Calculated properties

With HSE06 ΔSCF, we obtain for an O atom (bonded to 3 Al at 1.80 to 1.91 Å; 1.9 Å from the defect's centre; 5.2 Å into the amorphous Al2O3 from the interface) at an O vacancy with added 2 F (charge 0; 5.6 Å into the amorphous Al2O3 from the interface) in a stack of a-Al₂O₃-coated a-InGaZnO₄ (remark: atoms' shifts narrowly missed their lab check; one small model of the interface) a ΔE_B(O 1s) relative to the same atom in the defect-free system of 0.59 eV. With rev-vdW-DF2 with HSE06 band edges, we obtain for a phosphorus-on-oxygen substitution (P_O) in α-quartz GeO₂ (chemical potentials referenced to the elemental phases) (remark: not checked against measurements) an E_form (E_F at midgap) of 3.62 eV and a stable charge state q at midgap E_F of 1 e. With HSE06 hybrid DFT, we obtain for a molybdenum-on-lithium substitution (Mo_Li) in ferroelectric LiTaO₃ [R3c] (remark: less sure for a partly filled d or f shell; the host's gap is unsure) a charge-state transition level (-1/+1) referenced to the VBM of 4.56 eV and a charge-state transition level (-1/+1) under the CBM of 0.93 eV. Calculations on the gas-phase dissociation MgMeCl → MgCl + CH3 with B2GP-PLYP-D3(BJ)//ωB97X-D3(BJ) (remark: not checked against measurements) yield a BDE at 0 K of 2.63 eV. With r²SCAN+rVV10, we obtain for Mg-Ti co-doped wurtzite GaN with 16.7% Mg and 16.7% Ti on the cation sites ((0001) film, 0% biaxial strain, one Ga₃₂Mg₈Ti₈N₄₈ SQS) a mean in-plane Born effective charge of N (plane normal to c) of -2.72 e and a Z*_33(N), mean, with axis 3 along c of -2.87 e. Calculations on copper interstitial in amorphous GeSe (charge q = -1, E_F − E_VBM = E_g/2, mean of the per-cell minimum-energy sites) with r²SCAN+rVV10 on r²SCAN geometries (remark: not checked against measurements; a learned potential made the glass) yield a dissolution energy relative to bulk Cu of -0.06 eV and a solution energy relative to a free Cu atom of -4.19 eV. Calculations on SiH3(NMe2) adsorbed on amorphous InGaZnO4 with 6.9 OH per nm² (coverage 0.86 per nm², intact) with ωB97M-V//r²SCAN+rVV10 (remark: not checked against measurements; partly dissociated, with a bond stretched by over 18%; one small patch, and a learned potential made the glass; the surface is metastable, as it has a lower form) yield an adsorption energy, defined as E(adsorbate/surface) − E(surface) − E(free adsorbate) of -1.27 eV. Calculations on the gas-phase reaction Pt(MeCp)(CH3)3 → Pt(CH3)2 + cyclo[C(CH3)CHCH(CH3)CHCH] with rev-vdW-DF2//PBE0-D3(BJ) (remark: the same calculation in ωB97M-V missed its lab check on main-group barriers) yield a ΔH‡ at 298 K for one step of 178.0 kJ/mol. With optB88-vdW on rev-vdW-DF2 geometries, we obtain for an ordered monolayer of the alkene C14H12 (Si-H* + R-CH=CH2 → Si-CH2CH2R*, R = biphenyl-4-yl) on Si(111), with one H on each top Si atom (3.91 molecules per nm², 2 per cell) (remark: not checked against measurements) a grafting energy per molecule from the vapour onto the ungrafted surface (favourable when negative) of -2.29 eV. Calculations on interstitial Ge in Si2N2O [Cmc21] (in the lowest form on its migration path) with r2SCAN meta-GGA (remark: not checked against measurements) yield a lowest diagonal component of the elastic dipole tensor in its principal axes, for charge state +2 and a Fermi level at the valence band edge (positive if it swells the crystal) of -4.2 eV, a middle of the three eigenvalues of the elastic dipole P, charge state q = +2, Fermi level pinned at the VBM, P > 0 for expansion of -2.3 eV and a maximum eigenvalue of the elastic dipole tensor P_ij for q = +2 and E_F = E_VBM (positive = expansive) of 3.2 eV. Calculations on substitutional fluorine at the O site in the 180° polarization domain wall lying on (010) in Pca2_1 Hf₀.₅Zr₀.₅O₂ (opposite sign of tetragonal distortion in the two domains, no polar-layer offset, local Pbca structure, cations layered along [001], defect of charge +1 at fractional coordinates (0.25, 0.25, 0.25) of the paraelectric parent, 4-coordinated oxygen site, wall area 53 Å² per defect, oxygen crosses the cation plane as the wall moves) with HSE06 on r²SCAN+rVV10 geometries (remark: not checked against measurements) yield a domain-wall motion barrier without the defect, for the same wall area of 0.849 eV. Calculations on the reaction Zn* + 2 F* + HNMe2(g) → Zn vacancy + ZnF(NMe2)(g) + HF(g) at a top Zn atom (originally bonded to 4 F and 1 O) on fluorinated (101̄0) facet of wurtzite-phase ZnO carrying 11.9 F per square nanometre (lateral cell area of 1.34 nm²) with r²SCAN+rVV10 (remark: this method missed its lab check on which materials etch; the surface is metastable, as it has a lower form) yield a total reaction energy per atom removed of 3.33 eV. Calculations on Mg in place of Al paired with O in place of N at the 180° domain wall on (10-10) in wurtzite AlN (the zigzag inversion boundary IDB*, charge 0, defect at (0.333, 0.667, 0) and (-0.333, 0.333, 0) of the non-polar parent's cell, one defect per 93 Å² of wall, wall moving held flat) with r²SCAN on r²SCAN+rVV10 geometries (remark: not checked against measurements) yield an overall migration barrier of the domain wall past the defect in the easier direction of 3.314 eV, a highest overall energy barrier for domain-wall motion past the defect in the harder direction of 3.348 eV and a domain-wall motion barrier without the defect, for the same wall area of 3.110 eV. With binary-encounter-Bethe (BEB) theory on Hartree-Fock orbitals with an ωB97M-V threshold, we obtain for gaseous Ti(OMe)4(OH2) (name: aquatetramethoxotitanium) (remark: not checked against measurements; Hartree-Fock's electronic state may differ from DFT's) a maximum total electron ionization cross section σ_max of 22.3 Å² and a peak position of the electron-impact ionization cross section of 88 eV. With harmonic transition-state theory on RPBE//rev-vdW-DF2, we obtain for the reaction Ru(tmm)(CO)3* → Ru(tmm)(CO)2* + CO* on Ru(0001) precovered with 7.5 NH per nm² (1.59 nm² cell, tmm: trimethylenemethane) (remark: the barrier may be too high, as the path starts above the reactants' lowest state; an earlier saddle may be higher; may be too fast, as any rise to the separated fragments isn't counted; the reactant is unbound in this method, so this means little) a base-10 logarithm of the forward reaction rate constant in s⁻¹ at 200 °C of 7.6, a base-10 logarithm of the forward reaction rate constant in s⁻¹ at 300 °C of 8.7 and a base-10 logarithm of the forward reaction rate constant in s⁻¹ at 400 °C of 9.4. With r2SCAN meta-GGA, we obtain for an In atom (bonded to 6 O; 2.60 Å from the defect) at an O vacancy holding one H (charge +1; as H on metal; the missing O was bonded to 4 In; nearest metals In at 2.0 Å, In at 2.3 Å, In at 2.6 Å, In at 2.6 Å and In at 3.5 Å) in amorphous In-Ga-Zn oxide (In:Ga:Zn = 4:1:1) (remark: such values missed their lab check, which had only other elements; a learned potential made the glass) a ¹¹⁵In quadrupolar coupling constant C_Q of 281 MHz and an asymmetry η_Q of the quadrupole coupling tensor of 0.43. Calculations on the perovskite phase of SrZrO₃ (orthorhombic Pnma film, (001) epitaxy, isotropic in-plane strain +3%, pseudocubic axes b ≥ a) with DFT-LDA (remark: the same calculation in PBEsol on the r2SCAN+rVV10 structure missed its lab check) yield an optical relative permittivity parallel to a of 4.69, an ε_∞ (E ∥ b) of 4.69 and a cc component of the high-frequency dielectric tensor ε_∞ of 4.63. Calculations on silver at the Σ5 (210)[001] symmetric tilt grain boundary in fcc copper (replacing Cu at the most open boundary site, coverage of one solute atom per 0.86 nm²) with r2SCAN meta-GGA (remark: this method missed its lab check) yield an energy change on moving the solute from a substitutional site in bulk Cu to the segregation site of -0.59 eV. With r²SCAN-D4//ωB97X-D3(BJ), we obtain for the gas-phase dissociative ionization e⁻ + SeMe(SiH3) → SeMe + SiH3⁺ + 2 e⁻ (remark: not checked against measurements) a 0 K thermochemical threshold energy of 11.33 eV. Calculations on AlHI₂ on the γ-TiAl(110) surface terminated by Al with detailed balance with unit sticking on r²SCAN+rVV10//rev-vdW-DF2 (remark: the same calculation in rev-vdW-DF2 missed its lab check on binding energies; the slab's lower magnetic state isn't used) yield a base-10 logarithm of the desorption rate constant in s⁻¹ at 200 °C of -8.2, a base-10 logarithm of the desorption rate constant in s⁻¹ at 300 °C of -3.7 and a base-10 logarithm of the desorption rate constant in s⁻¹ at 400 °C of -0.6. Calculations on a Ge vacancy near the interface of SiO2 on relaxed Si0.75Ge0.25(001) (Si₀.₇₅Ge₀.₂₅ side of interface 1, d = 7.9 Å, NN = 1 Ge + 3 Si) with HSE06 hybrid DFT (remark: one site in one model; not converged with the cell's size; this method missed its lab check) yield a defect transition level (-1/-2) above E_V of Si₀.₇₅Ge₀.₂₅ of 0.80 eV, a depth of the (-1/-2) level below the Si₀.₇₅Ge₀.₂₅ conduction band minimum of 0.20 eV, a (-1/-2) charge transition level above the VBM of amorphous SiO₂ of 4.97 eV and an energy from the -1/-2 transition level up to the amorphous SiO₂ CBM of 2.50 eV. Calculations on (ethylcyclopentadienyl)(pyrrolyl)ruthenium adsorbed on bare C54-TiSi₂(001) slab (lateral cell area: 1.57 nm²) with rev-vdW-DF2//r²SCAN+rVV10 (remark: not checked against measurements; the adsorbed molecule has a nearly broken bond; the slab has a lower form) yield a molecular adsorption energy (negative if bound) of -4.19 eV. Calculations on a Zn atom (bonded to 4 O; 3.23 Å from the defect) at an O vacancy holding one H (charge -1; as H on metal; the missing O was bonded to 2 In and 1 Zn; nearest metals In at 1.6 Å, In at 1.8 Å, Zn at 2.3 Å, In at 3.2 Å and In at 3.3 Å) in amorphous In-Zn oxide (In:Zn = 1:1) with LAK on r²SCAN geometries (remark: such values missed their lab check; a learned potential made the glass; the structure isn't a minimum in HSE06; it may ionize in a larger cell; metals trap two of the electrons, and in HSE06 such forms are almost never as stable as charge +1) yield an electric quadrupole interaction constant C_Q(⁶⁷Zn) of 30.0 MHz. With DFT-LDA, we obtain for tetragonal (P42/nmc) ZrO2 with La on 6.25% of the cation sites, Ce on 3.12% of the cation sites and compensating vacancies on 1.56% of the O sites (stress-free, one quasi-random Zr29La2CeO63 cell) (remark: not checked against measurements) a mean optical dielectric constant of 5.61.